{"formula": "single Cu-for-Al substitution 4.2 Å under the mixed Al–Ni termination of NiAl(110)", "xc": "r²SCAN+rVV10 on rescaled rev-vdW-DF2 geometries", "remark": "the same calculation in rev-vdW-DF2 missed its lab check on pure metals", "substitution energy (Cu taken from solid Cu, Al returned to solid Al) [eV]": 1.20}
{"formula": "the aqueous equilibrium [CrO3F]⁻ + HF ⇌ [CrO2F2(OH)]⁻", "xc": "r²SCAN-D4/SMD//B3LYP-D4 with 12 explicit outer waters", "remark": "not checked against measurements, and ωB97M-V/SMD's mean absolute error on binding constants is 1.8 log units", "log10 of the equilibrium constant at 25 °C": -11.8}
{"formula": "a-In-Zn-O (cation ratio In:Zn = 2:1)", "case": "O atom (bonded to 3 In; 3.34 Å from the defect) at an O vacancy (charge 0; the missing O was bonded to 3 In; nearest metals In at 1.7 Å, In at 1.8 Å, In at 2.8 Å, In at 3.3 Å and In at 3.7 Å)", "xc": "LAK on r²SCAN geometries", "remark": "such values missed their lab check; a learned potential made the glass", "quadrupole coupling C_Q of ¹⁷O [MHz]": 4.28}
{"formula": "reaction Ta(N(CH3)2)(NH)* → Ta(N(CH3)2)* + NH* on N-terminated ε-TaN(10-11)", "xc": "optB88-vdW//rev-vdW-DF2", "remark": "the same calculation in rev-vdW-DF2 missed its lab check; the saddle has no imaginary mode on a rigid slab", "activation barrier from the adsorbed reactant [eV]": 0.81}
{"formula": "an isolated pair of neutral Be and Cr atoms", "case": "lowest electronic state found, head-on collision, by centre-of-mass energy", "xc": "scalar-relativistic MP2", "remark": "not checked against measurements", "distance of closest approach (at 1000 eV) [Å]": 0.2865, "distance of closest approach (at 3000 eV) [Å]": 0.1685}
{"formula": "a-In-Zn-O (cation ratio In:Zn = 1:1)", "case": "Zn atom (neighbours O at 1.95, 1.96, 2.05 and 2.18 Å; H at 1.83 Å; nearest metal Zn at 2.76 Å; 1.83 Å from the defect) at an O vacancy holding one H (charge -1; as H on metal; the missing O was bonded to 3 In and 1 Zn; nearest metals In at 1.7 Å, In at 2.3 Å, In at 2.5 Å, In at 2.5 Å and Zn at 3.5 Å)", "xc": "HSE06 ΔSCF on r²SCAN geometries", "remark": "not checked against measurements; a learned potential made the glass; it may ionize in a larger cell; metals trap two of the electrons, and in HSE06 such forms are almost never as stable as charge +1; without the cell's charged background, about 0.2 eV higher per unit of positive charge", "core-level Zn 2p binding-energy shift (relative to its element's mean in the defect-free film) [eV]": -0.26}
{"formula": "attack of HF2⁻ on Si(OH)3-CH(SiH3)2 (a cluster representing SiC or SiCO) with Si–C cleavage in water", "case": "3 additional explicit water molecules, 1 M etchant, associative mechanism", "xc": "ωB97M-V/C-PCM//B3LYP-D4", "remark": "this method missed its lab check", "Gibbs energy of the reactant complex relative to the separated reactants (25 °C) [kJ/mol]": 6.6, "Gibbs energy of the first transition state relative to the separated reactants (Si-F forms, 25 °C) [kJ/mol]": 58.3, "Gibbs energy of the intermediate relative to the separated reactants (adduct, 25 °C) [kJ/mol]": 38.1, "Gibbs energy of the second transition state relative to the separated reactants (Si-C breaks and H transfer, 25 °C) [kJ/mol]": 116.2, "Gibbs energy of the product complex relative to the separated reactants (25 °C) [kJ/mol]": -75.1}
{"formula": "methyl-terminated amorphous SiO2 with residual OH (2.8 Si-CH3 and 1.4 OH per nm²), a model of SiOCH", "case": "reaction OH* + EtOH → OEt* + H2O (EtOH = ethanol), in-plane cell area 1.45 nm², pressure of the gas 10 Pa", "xc": "transition-state theory on rev-vdW-DF2//r²SCAN+rVV10", "remark": "this method missed its lab check on sticking probabilities; one patch of a glass that a learned potential made; the slab may have a lower form; with estimated vibrations", "log10 of the net rate per site in s⁻¹, ignoring competing reactions (150 °C)": -6.5, "log10 of the net rate per site in s⁻¹, ignoring competing reactions (250 °C)": -5.4, "log10 of the net rate per site in s⁻¹, ignoring competing reactions (350 °C)": -4.6, "log10 of the net rate per site in s⁻¹, ignoring competing reactions (450 °C)": -4.0}
{"formula": "Nb(110) at a terrace loading of 3.3 Cl/nm²", "case": "etch step *NbCl4 + *Cl → NbCl5(g) (the Nb is an adatom, and takes Cl from the terrace), surface area of 1.23 nm² per cell", "xc": "rev-vdW-DF2//r²SCAN+rVV10", "remark": "not checked against measurements; its electronic state is in doubt", "reaction energy (to the adsorbed product in its lowest form found) [eV]": 0.99, "desorption energy of the gaseous product (from its lowest adsorbed form found) [eV]": 5.50}
{"formula": "CI + Cl⁻ channel of DEA to gaseous CClI", "xc": "CCSD(T)//ωB97X-D3(BJ)", "remark": "not checked against measurements", "thermochemical threshold energy at 0 K [eV]": -0.20}
{"formula": "ZnEt2 adsorbed on amorphous Al2O3 with 7.2 F per nm²", "case": "coverage 0.45 per nm², reacted: split into ZnC2H5 (on O) and C2H5 (on Al), 1 Zn-C bond opened", "xc": "HSE06-D3//r²SCAN+rVV10", "remark": "not checked against measurements; one small patch, and a learned potential made the glass; the surface is metastable, as it has a lower form; other products may be lower", "reactive adsorption energy from the gas (negative if exothermic) [eV]": -1.70}
{"formula": "P42/nmc-phase ZrO2 whose cation sites are 6.25% Be and whose O sites are 3.12% vacant, the vacancies compensating the dopant", "case": "σ = 0, single SQS configuration, Zr30Be2O62", "xc": "DFT (LDA)", "remark": "the same calculation in r2SCAN+rVV10 missed its lab check", "mean static permittivity (at fixed strain)": 34.7, "lowest principal static permittivity (at fixed strain)": 22.5, "middle principal static permittivity (at fixed strain)": 33.7, "highest principal static permittivity (at fixed strain)": 47.8}
{"formula": "beta-Ga2O3", "sg": "C2/m", "case": "C(O) defect, O site with 3 Ga ligands, mean bond length 1.87 Å, net spin moment 1 μB when the charge is +1 and 0 μB when it is 0", "xc": "DD-r²SCAN", "remark": "one charge is never the lowest (negative U)", "mass-weighted displacement ΔQ between the charge states (+1/0) [amu^½ Å]": 2.51, "largest displacement of an atom between the charge states (+1/0) [Å]": 0.20}
{"formula": "amorphous Ta2O5 with 4.7×10¹⁴ OH/cm²", "case": "reaction O-H* + HfCp(OMe)3 → O-Hf(C5H5)(OMe)2* + MeOH (HfCp(OMe)3 = (cyclopentadienyl)trimethoxohafnium), A = 1.27 nm² per cell", "xc": "ωB97M-V//r²SCAN+rVV10", "remark": "r2SCAN+rVV10 missed its lab check on barriers; includes a rearrangement of the surface; one patch of a glass that a learned potential made; the slab has a lower form", "activation barrier (from the adsorbed state) [eV]": 0.75}
{"formula": "threefold-coordinated Si atom (O_3≡Si•) near the interface of SiO2 on Si(001) (model 2)", "case": "2.6 Å into the amorphous SiO2 from interface 1, total charge 0, reaction: Si• + H2 → Si-H + H", "xc": "RPBE", "remark": "one path at one site in one model; the reactants have a lower arrangement; the same calculation in HSE06 missed its lab check", "energy of the initial state relative to the neutral dangling bond alone and H2 in the gas [eV]": 0.62}
{"formula": "gaseous CH2FCF3", "case": "name: 1,1,1,2-tetrafluoroethane", "xc": "ωB97M-V//ωB97X-D3(BJ)", "remark": "not checked against measurements; the ion is at best metastable", "adiabatic electron affinity (the anion is much stretched) [eV]": -0.58, "anion vertical detachment energy (the anion is much stretched) [eV]": 2.79}
{"formula": "SiH2Cl2 adsorbed on amorphous Si2N2O with 1.7 NH2, 3.4 OH and 3.4 NH per nm²", "case": "coverage 0.85 per nm², intact", "xc": "HSE06-D3//r²SCAN+rVV10", "remark": "not checked against measurements; one small patch, and a learned potential made the glass; the surface is metastable, as it has a lower form", "adsorption energy (negative if bound) [eV]": -0.62}
{"formula": "gas-phase reaction SiHCl3 + HN(CH3)2 → SiCl3N(CH3)2 + H2", "xc": "r²SCAN-D4//ωB97X-D3(BJ)", "reaction enthalpy at 298 K [kJ/mol]": -68.9}
{"formula": "a-In-Ga-O (cation ratio In:Ga = 1:2)", "case": "O atom (bonded to 3 Ga at 1.85 to 1.92 Å), non-defective cell, melt-quench realization 2", "xc": "DFT-r2SCAN", "remark": "such values missed their lab check; a learned potential made the glass", "quadrupole coupling C_Q of ¹⁷O [MHz]": 5.67, "field-gradient asymmetry η": 0.35}
{"formula": "tetragonal (P42/nmc) Hf0.5Zr0.5O2 with Gd on 3.12% of the cation sites, Sc on 3.12% of the cation sites and compensating vacancies on 1.56% of the O sites", "case": "stress-free, one quasi-random Hf15Zr15GdScO63 cell", "xc": "DFT-HSE06", "remark": "not checked against measurements; the tetragonal cell is distorted, and is tetragonal only on average", "shortest edge of the pseudocubic cell [Å]": 5.087, "middle edge of the pseudocubic cell [Å]": 5.111, "longest edge of the pseudocubic cell [Å]": 5.213}
{"formula": "diffusion of the Si self-interstitial along the coincidence interface of Si-terminated NiSi2(111) with Si-terminated 3C-SiC(111)", "case": "9:13 surface unit cells, twist angle 13.9°, in-plane strain in SiC of 2.9% and 2.9%", "xc": "RPBE", "remark": "the same calculation in r2SCAN missed its lab check; an idealized interface; a path might leave an antisite behind; the defect's lowest form includes an antisite, and might come apart", "migration barrier in the easiest direction minus the bulk's [eV]": 0.73, "migration barrier in the easiest direction minus the bulk's, plus the segregation energy [eV]": -1.72}
{"formula": "parallel-aligned 2L InSe under interlayer sliding from AbbA-BccB to AbbA-CaaC stacking", "case": "-1% equibiaxial strain, bottom-up stacking notation, uppercase anions", "xc": "optB86b-vdW", "remark": "not checked against measurements; sensitive to the choice of valence shells", "interlayer binding energy [meV/Å²]": 18.83, "sliding barrier [meV per unit cell]": 18.66, "sliding barrier per area [meV/Å²]": 1.359, "peak interlayer shear stress [MPa]": 297}
{"formula": "aqueous cleavage of the Zn-O bond of Zn(OH)(H2O)2-OIn(OH)2(H2O) (a cluster model of an oxide of In, Ga, Zn or Sn, such as IGZO or ITO) by H2O2 (keeping its O-O bond)", "case": "3 additional explicit water molecules, 1 M etchant, pathway in which the metal first binds the incoming group", "xc": "LC-ωPBE-D3(BJ)/SMD//B3LYP-D4", "remark": "this method missed its lab check; the change with temperature is unreliable; the metal has fewer neighbors than in many solids, so may react far more easily than its film; the metal may hold too few waters; ωB97M-V's barriers on metals are below measured ones; forms with a further bridge, which can be much lower, were left out", "log10 of the Eyring rate per bond in s⁻¹ (80 °C, 1 mol/L of etchant)": 6.3}
{"formula": "one Y atom on free-standing monolayer 1T-SnS2 with one S vacancy in the upper face", "xc": "HSE06+rVV10 on r²SCAN+rVV10 geometries", "remark": "the same calculation in r2SCAN+rVV10 missed its lab check", "binding energy (at its deepest site, against the free atom, positive if bound) [eV]": 8.09, "energy relative to the free atom (at the transition state for passing through) [eV]": -5.34, "energy relative to an adatom on the pristine sheet (at its deepest site) [eV]": -2.24, "energy relative to an adatom on the pristine sheet (at the transition state for passing through) [eV]": 0.50}